At the r2SCAN level, AlZrTaO6 (P42nm) shows a me* of 1.22 m0.